Computed values

Q: What does r2SCAN meta-GGA give for BeGeP2 in Pna21?
A: The density ρ is 3.41 g/cc, the formation energy with respect to competing phases is 13 meV atom⁻¹ and the E_coh is 3.94 eV/atom.

Q: What does r2SCAN meta-GGA give for YTa2O6 in Pmc21?
A: The density ρ is 7.75 g/cc, the formation energy with respect to competing phases is 84 meV atom⁻¹, the E_coh is 7.38 eV/atom and the total density of states (TDOS) at EF is 0.26 per eV per atom.

Task: estimate the DFT (PBEsol) result for PdAu3H in P4/mmm.
Answer: density ρ 17.04 g/cc, formation energy with respect to competing phases 29 meV atom⁻¹ and total density of states (TDOS) at EF 0.24 per eV per atom

Q: What does r2SCAN meta-GGA give for Cr2C in Pnnm (no spin)?
A: The density ρ is 6.67 g/cc, the E_coh is 4.80 eV/atom and the total density of states (TDOS) at EF is 0.867 per eV per atom.

Task: estimate the r²SCAN+rVV10 result for chalcopyrite AgGaSe2 in I-42d.
Answer: density ρ 5.69 g/cc, formation energy with respect to competing phases -28 meV atom⁻¹ and E_coh 3.42 eV/atom
As measured, AgGaSe2 (I-42d) has a density of 5.7 g/cm³ (chalcopyrite, 298 K) and a cohesive energy of 3.651 eV per atom (mass spectrometry).

Task: estimate the r²SCAN+rVV10 result for Sr4As2O in I4/mmm.
Answer: density ρ 4.52 g/cc, formation energy with respect to competing phases -44 meV atom⁻¹ and E_coh 4.27 eV/atom

Q: What does rev-vdW-DF2 give for PbSb2Te4 in R-3m?
A: The density ρ is 6.92 g/cc and the formation energy with respect to competing phases is -6 meV atom⁻¹.

Task: estimate the r²SCAN+U result for LiMoO2 in R-3m.
Answer: density ρ 5.51 g/cc and formation energy with respect to competing phases -32 meV atom⁻¹

Task: estimate the r2SCAN meta-GGA result for Au5CdSi in Cm.
Answer: density ρ 14.80 g/cc, formation energy with respect to competing phases 71 meV atom⁻¹, E_coh 3.29 eV/atom and total density of states (TDOS) at EF 0.23 per eV per atom

Q: What does r²SCAN+D4 give for HBr in Pnma?
A: The density ρ is 2.98 g/cc and the formation energy with respect to competing phases is -180 meV atom⁻¹.
Experiment gives HBr (cubic, Fm-3m) a density of 2.78 g/cm³ (100 K).

Q: What does r²SCAN+rVV10 give for trechmannite (AgAsS2)?
A: The density ρ is 4.83 g/cc and the formation energy with respect to competing phases is -15 meV atom⁻¹.
Experiment gives it a density of 4.77 g/cm³ (trechmannite, synthetic, X-ray density).

Q: What does r2SCAN meta-GGA give for BaMg2Cd4 in I4/mmm?
A: The density ρ is 5.99 g/cc, the formation energy with respect to competing phases is -6 meV atom⁻¹, the E_coh is 1.65 eV/atom and the total density of states (TDOS) at EF is 0.32 per eV per atom.

Q: What does r²SCAN+rVV10 give for NaAc3GeTe3 in Pm-3m?
A: The density ρ is 6.65 g/cc, the formation energy with respect to competing phases is 6 meV atom⁻¹, the E_coh is 4.57 eV/atom and the total density of states (TDOS) at EF is 0.05 per eV per atom.

Task: estimate the r2SCAN meta-GGA result for Cu2BeSiS4 in I-4.
Answer: density ρ 3.67 g/cc, formation energy with respect to competing phases -14 meV atom⁻¹ and E_coh 4.25 eV/atom

Q: What does r2SCAN meta-GGA give for BaCaZnTe3 in Pnma?
A: The density ρ is 5.11 g/cc, the formation energy with respect to competing phases is 25 meV atom⁻¹ and the E_coh is 3.58 eV/atom.

Task: estimate the r²SCAN+rVV10 result for HfTa2Sb in P42/mmc.
Answer: density ρ 14.48 g/cc, formation energy with respect to competing phases 156 meV atom⁻¹, E_coh 6.72 eV/atom and total density of states (TDOS) at EF 0.94 per eV per atom

Task: estimate the r2SCAN meta-GGA result for NiRhO3 in R-3.
Answer: density ρ 6.88 g/cc and E_coh 4.68 eV/atom

Task: estimate the r2SCAN meta-GGA result for ScTi4C4O in I4/mmm.
Answer: density ρ 4.80 g/cc, formation energy with respect to competing phases -7 meV atom⁻¹, E_coh 7.07 eV/atom and total density of states (TDOS) at EF 0.18 per eV per atom

Task: estimate the r²SCAN+rVV10 result for Ga4GeSb2Se in I-42m.
Answer: density ρ 5.38 g/cc, formation energy with respect to competing phases 26 meV atom⁻¹ and E_coh 3.30 eV/atom

Task: estimate the DFT (PBEsol) result for Th5Sn3B in P63/mcm.
Answer: density ρ 10.42 g/cc, formation energy with respect to competing phases 17 meV atom⁻¹ and total density of states (TDOS) at EF 0.89 per eV per atom

Q: What does r2SCAN meta-GGA give for Tb5YN4 in R-3m?
A: The density ρ is 8.35 g/cc, the formation energy with respect to competing phases is 25 meV atom⁻¹ and the total density of states (TDOS) at EF is 0.20 per eV per atom.

Q: What does r²SCAN+rVV10 give for CdZnInSbTe2 in Cm?
A: The density ρ is 5.71 g/cc, the formation energy with respect to competing phases is 34 meV atom⁻¹ and the E_coh is 2.63 eV/atom.

Task: estimate the r2SCAN meta-GGA result for Ga2Al4O9 in P-3c1.
Answer: density ρ 4.88 g/cc, formation energy with respect to competing phases 14 meV atom⁻¹ and E_coh 5.93 eV/atom

Q: What does r²SCAN+rVV10 give for Mg2HfN2 in P-3m1?
A: The density ρ is 6.35 g/cc, the formation energy with respect to competing phases is 115 meV atom⁻¹, the E_coh is 5.26 eV/atom and the total density of states (TDOS) at EF is 0.19 per eV per atom.

Task: estimate the r2SCAN meta-GGA result for ZnAl in R-3m.
Answer: density ρ 5.03 g/cc, formation energy with respect to competing phases 24 meV atom⁻¹, E_coh 2.51 eV/atom and total density of states (TDOS) at EF 0.29 per eV per atom

Task: estimate the r²SCAN+U result for GdNi2O5 in Pbam.
Answer: density ρ 6.92 g/cc

Task: estimate the r2SCAN meta-GGA result for MgZnBr4 in P2/m.
Answer: density ρ 4.16 g/cc and formation energy with respect to competing phases 37 meV atom⁻¹

Task: estimate the r2SCAN meta-GGA result for WFeGe in F-43m.
Answer: density ρ 11.88 g/cc, formation energy with respect to competing phases 75 meV atom⁻¹ and E_coh 5.46 eV/atom

Q: What does r2SCAN meta-GGA give for Tm15H4O15F11 in P3m1?
A: The density ρ is 9.03 g/cc and the formation energy with respect to competing phases is 33 meV atom⁻¹.

Task: estimate the r²SCAN+rVV10 result for LiRaN in Pnma.
Answer: density ρ 6.99 g/cc, formation energy with respect to competing phases 45 meV atom⁻¹ and E_coh 3.12 eV/atom

Task: estimate the r²SCAN+rVV10 result for germanane (GeH) in P-3m1.
Answer: density ρ 3.57 g/cc, formation energy with respect to competing phases 111 meV atom⁻¹ and E_coh 3.09 eV/atom

Q: What does r2SCAN meta-GGA give for CuBe2AlS4 in I-4?
A: The density ρ is 3.02 g/cc, the formation energy with respect to competing phases is 17 meV atom⁻¹ and the E_coh is 4.44 eV/atom.